Q: What does MACE-MPA-0 (machine-learned potential) give for lanthanum gallium nitride (LaGaN2) (space group No. 152)?
A: The Voigt–Reuss–Hill shear modulus is 47.57 GPa, the Young's modulus (Voigt–Reuss–Hill average) is 125.2 GPa, the elastic modulus C11 is 180.6 GPa, the elastic modulus C12 is 88.93 GPa, the elastic modulus C13 is 76.70 GPa and the elastic modulus C33 is 172.7 GPa.

Task: estimate the PET-OMat-S (machine-learned potential) result for V5CrFe4 intermetallic (space group No. 123).
Answer: Voigt–Reuss–Hill shear modulus 69.95 GPa, Young's modulus (Voigt–Reuss–Hill average) 188.3 GPa, elastic modulus C11 289.9 GPa, elastic modulus C12 165.8 GPa, elastic modulus C13 157.0 GPa and elastic modulus C33 297.1 GPa

Q: What does MACE-MPA-0 (machine-learned potential) give for V7Fe (space group I4/mmm)?
A: The Voigt–Reuss–Hill shear modulus is 65.40 GPa, the Young's modulus (Voigt–Reuss–Hill average) is 178.4 GPa, the elastic modulus C11 is 303.8 GPa, the elastic modulus C12 is 192.2 GPa, the elastic modulus C13 is 162.5 GPa and the elastic modulus C33 is 328.9 GPa.

Task: estimate the EAM (force field) result for AuAg4 intermetallic (space group No. 71).
Answer: Voigt–Reuss–Hill shear modulus 32.55 GPa, Young's modulus (Voigt–Reuss–Hill average) 88.81 GPa, Hill-averaged Poisson ratio 0.364, longitudinal sound velocity vl (polycrystalline) 3.514 km s⁻¹, transverse sound velocity vt of the polycrystalline aggregate 1.624 km s⁻¹ and θD^el 212.2 K

Task: estimate the PET-MAD-S 1.6 (machine-learned potential) result for Pb3Sn3Se2Te4 (space group C2/m).
Answer: Voigt–Reuss–Hill shear modulus 18.96 GPa, Young's modulus (Voigt–Reuss–Hill average) 47.78 GPa, Hill-averaged Poisson ratio 0.260, longitudinal sound velocity vl (polycrystalline) 2.884 km s⁻¹, transverse sound velocity vt of the polycrystalline aggregate 1.641 km s⁻¹ and θD^el 170.4 K

Task: estimate the PET-OMat-S (machine-learned potential) result for CuNi5Al2 intermetallic (space group No. 139).
Answer: Voigt–Reuss–Hill shear modulus 83.34 GPa, Young's modulus (Voigt–Reuss–Hill average) 216.3 GPa, elastic modulus C11 304.3 GPa, elastic modulus C12 74.18 GPa, elastic modulus C13 153.7 GPa and elastic modulus C33 232.4 GPa

Task: estimate the MACE-MPA-0 (machine-learned potential) result for CrNi6Pb (space group P4/mmm).
Answer: Voigt–Reuss–Hill shear modulus 71.19 GPa, Young's modulus (Voigt–Reuss–Hill average) 186.3 GPa, elastic modulus C11 248.2 GPa, elastic modulus C12 123.2 GPa, elastic modulus C13 127.1 GPa and elastic modulus C33 213.7 GPa

Task: estimate the PET-OMat-S (machine-learned potential) result for ScMo2AlIn3 (space group Cm).
Answer: Voigt–Reuss–Hill shear modulus 59.12 GPa, Young's modulus (Voigt–Reuss–Hill average) 151.0 GPa, highest Γ-point phonon frequency of the simulation cell 304.0 1/cm, configurational energy (Fmm2 ordering taken as zero) 4.036 meV atom⁻¹, Hill-averaged Poisson ratio 0.277 and longitudinal sound velocity vl (polycrystalline) 5.093 km s⁻¹

Task: estimate the PET-OMat-S (machine-learned potential) result for Sr2InBi5 intermetallic (space group No. 139) (in the Ca2InBi5 lattice).
Answer: Voigt–Reuss–Hill shear modulus 14.77 GPa, Young's modulus (Voigt–Reuss–Hill average) 40.27 GPa, elastic modulus C11 65.29 GPa, elastic modulus C12 42.02 GPa, elastic modulus C13 40.38 GPa and elastic modulus C33 66.92 GPa

Task: estimate the MACE-MPA-0 (machine-learned potential) result for iridium nickel gallium carbide (Ir2Ni4Ga2C) (space group No. 123).
Answer: Voigt–Reuss–Hill shear modulus 64.73 GPa, Young's modulus (Voigt–Reuss–Hill average) 174.5 GPa, elastic modulus C11 298.6 GPa, elastic modulus C12 122.9 GPa, elastic modulus C13 159.2 GPa and elastic modulus C33 241.6 GPa

Task: estimate the vdW-DF3-opt1 result for potassium niobium sulfide (KNbS3) (space group No. 38).
Answer: Voigt–Reuss–Hill shear modulus 19.61 GPa, Young's modulus (Voigt–Reuss–Hill average) 51.78 GPa, Hill-averaged Poisson ratio 0.320, longitudinal sound velocity vl (polycrystalline) 4.755 km s⁻¹, transverse sound velocity vt of the polycrystalline aggregate 2.446 km s⁻¹ and θD^el 286.3 K

Task: estimate the PBEsol result for barium zinc selenide (Ba3ZnSe4) (space group No. 167).
Answer: Voigt–Reuss–Hill shear modulus 20.88 GPa, Young's modulus (Voigt–Reuss–Hill average) 53.16 GPa, elastic modulus C11 76.44 GPa, elastic modulus C12 26.09 GPa and elastic modulus C13 19.68 GPa

Q: What does PET-OMat-S (machine-learned potential) give for zinc mercury selenide (Zn5Hg2Se7) (space group No. 160)?
A: The Voigt–Reuss–Hill shear modulus is 21.98 GPa, the Young's modulus (Voigt–Reuss–Hill average) is 57.54 GPa, the elastic modulus C11 is 81.93 GPa, the elastic modulus C12 is 33.62 GPa, the elastic modulus C13 is 31.24 GPa and the elastic modulus C33 is 95.87 GPa.

Q: What does PET-OMAD-S (machine-learned potential) give for CaCoGe (space group C2/m) (at 6 GPa)?
A: The Voigt–Reuss–Hill shear modulus is 36.33 GPa, the Young's modulus (Voigt–Reuss–Hill average) is 95.05 GPa, the H − H(P4/nmm) is 134.3 meV atom⁻¹, the Hill-averaged Poisson ratio is 0.308, the longitudinal sound velocity vl (polycrystalline) is 4.883 km s⁻¹ and the transverse sound velocity vt of the polycrystalline aggregate is 2.571 km s⁻¹.

Q: What does MACE-MPA-0 (machine-learned potential) give for Ti2MnPt2CuIn2 (space group P-4m2) (on the lattice of Ti2MnPt2CuAl2)?
A: The Voigt–Reuss–Hill shear modulus is 46.71 GPa, the Young's modulus (Voigt–Reuss–Hill average) is 132.4 GPa, the elastic modulus C11 is 392.5 GPa, the elastic modulus C12 is 138.3 GPa, the elastic modulus C13 is 262.5 GPa and the elastic modulus C33 is 279.7 GPa.

Task: estimate the PET-OMat-S (machine-learned potential) result for yttrium manganese antimonide (YMnSb2) (space group No. 129).
Answer: Voigt–Reuss–Hill shear modulus 33.42 GPa, Young's modulus (Voigt–Reuss–Hill average) 81.35 GPa, Hill-averaged Poisson ratio 0.217, longitudinal sound velocity vl (polycrystalline) 3.708 km s⁻¹, transverse sound velocity vt of the polycrystalline aggregate 2.229 km s⁻¹ and θD^el 254.8 K